First-principles data

We ran r2SCAN meta-GGA on AlGe₂Pd₇ [No. 139] and found that its 4d orbital population per Pd atom (occupied states) is 9.3, its centroid of the occupied Pd 4d PDOS (E_F = 0) is -3.33 eV, its 3p orbital population per Al atom (occupied states) is 2.0, its centroid of the occupied Al 3p PDOS (E_F = 0) is -3.89 eV, its 4s orbital population per Ge atom (occupied states) is 1.4 and its centroid of the occupied Ge 4s PDOS (E_F = 0) is -9.62 eV.
When Ca2YSbO6 [Pc] is calculated with r2SCAN meta-GGA, the 2p orbital population per O atom (occupied states) is 5.1 and the occupied O 2p band center relative to the valence band maximum is -1.59 eV.
When AgBi₂Pd₈ [No. 12] is calculated with r2SCAN meta-GGA, the 6p orbital population per Bi atom (occupied states) is 3.0 and the centroid of the occupied Bi 6p PDOS (E_F = 0) is -4.13 eV.
When Cu₂GePt₂ [No. 166] is calculated with r2SCAN meta-GGA, the 4p orbital population per Ge atom (occupied states) is 2.9 and the centroid of the occupied Ge 4p PDOS (E_F = 0) is -5.34 eV.
We ran r2SCAN meta-GGA on As₂Pd₆Sb [No. 12] and found that its 4d orbital population per Pd atom (occupied states) is 9.3, its centroid of the occupied Pd 4d PDOS (E_F = 0) is -3.12 eV, its 5s orbital population per Sb atom (occupied states) is 1.6, its centroid of the occupied Sb 5s PDOS (E_F = 0) is -10.20 eV, its 5p orbital population per Sb atom (occupied states) is 3.2 and its centroid of the occupied Sb 5p PDOS (E_F = 0) is -4.35 eV.
We ran r2SCAN meta-GGA on Pd9ZnIn2 [P4/mmm] and found that its 5p orbital population per In atom (occupied states) is 1.9 and its centroid of the occupied In 5p PDOS (E_F = 0) is -3.62 eV.
We ran r2SCAN meta-GGA on BaCu₂LaSi₂ [No. 164] and found that its 5p orbital population per Ba atom (occupied states) is 6.0, its centroid of the occupied Ba 5p PDOS (E_F = 0) is -13.48 eV, its 5d orbital population per La atom (occupied states) is 2.1, its centroid of the occupied La 5d PDOS (E_F = 0) is -2.34 eV, its 4f orbital population per La atom (occupied states) is 0.2 and its centroid of the occupied La 4f PDOS (E_F = 0) is -1.42 eV.
We ran r2SCAN+rVV10 on IScSe [No. 59] and found that its 3d orbital population per Sc atom (occupied states) is 1.6, its 4p orbital population per Se atom (occupied states) is 4.7, its occupied Se 4p band center relative to the valence band maximum is -2.30 eV, its 5p orbital population per I atom (occupied states) is 5.3 and its occupied I 5p band center relative to the valence band maximum is -1.87 eV.
When ClInS₄Sb₂ [No. 12] is calculated with r2SCAN+rVV10, the 3p orbital population per S atom (occupied states) is 4.6, the occupied S 3p band center relative to the valence band maximum is -2.46 eV, the 3p orbital population per Cl atom (occupied states) is 5.5 and the occupied Cl 3p band center relative to the valence band maximum is -2.86 eV.
When IrLa₂Si [No. 11] is calculated with r2SCAN meta-GGA, the 5d orbital population per La atom (occupied states) is 2.2, the centroid of the occupied La 5d PDOS (E_F = 0) is -2.11 eV, the 4f orbital population per La atom (occupied states) is 0.2, the centroid of the occupied La 4f PDOS (E_F = 0) is -1.75 eV, the 5d orbital population per Ir atom (occupied states) is 8.0 and the centroid of the occupied Ir 5d PDOS (E_F = 0) is -2.75 eV.
We ran r2SCAN meta-GGA on Ga₆LaRh [No. 123] and found that its 4s orbital population per Ga atom (occupied states) is 1.0, its centroid of the occupied Ga 4s PDOS (E_F = 0) is -6.83 eV, its 4p orbital population per Ga atom (occupied states) is 2.0 and its centroid of the occupied Ga 4p PDOS (E_F = 0) is -3.58 eV.
When GdNiZn [No. 189] is calculated with r2SCAN meta-GGA, the 5d orbital population per Gd atom (occupied states) is 2.6, the centroid of the occupied Gd 5d PDOS (E_F = 0) is -2.22 eV, the 4f orbital population per Gd atom (occupied states) is 7.1, the centroid of the occupied Gd 4f PDOS (E_F = 0) is -4.96 eV, the 3d orbital population per Ni atom (occupied states) is 8.9 and the centroid of the occupied Ni 3d PDOS (E_F = 0) is -1.79 eV.
When Ir₃LaPd₂ [No. 191] is calculated with r2SCAN meta-GGA, the 5d orbital population per La atom (occupied states) is 2.1, the centroid of the occupied La 5d PDOS (E_F = 0) is -2.89 eV, the 4f orbital population per La atom (occupied states) is 0.2, the centroid of the occupied La 4f PDOS (E_F = 0) is -2.03 eV, the 5d orbital population per Ir atom (occupied states) is 7.9 and the centroid of the occupied Ir 5d PDOS (E_F = 0) is -2.79 eV.
When InY₆Zn [No. 139] is calculated with r2SCAN meta-GGA, the 5p orbital population per In atom (occupied states) is 2.7 and the centroid of the occupied In 5p PDOS (E_F = 0) is -1.78 eV.
When LaMoO₆Sc [No. 149] is calculated with r2SCAN meta-GGA, the 4d orbital population per Mo atom (occupied states) is 3.3, the occupied Mo 4d band center relative to the valence band maximum is -3.99 eV, the 2p orbital population per O atom (occupied states) is 4.8 and the occupied O 2p band center relative to the valence band maximum is -1.79 eV.
We ran r2SCAN meta-GGA on GeLa₁₂Si₆ [No. 204] and found that its 5d orbital population per La atom (occupied states) is 2.2, its centroid of the occupied La 5d PDOS (E_F = 0) is -1.58 eV, its 4f orbital population per La atom (occupied states) is 0.1, its centroid of the occupied La 4f PDOS (E_F = 0) is -1.46 eV, its 4s orbital population per Ge atom (occupied states) is 1.5 and its centroid of the occupied Ge 4s PDOS (E_F = 0) is -7.85 eV.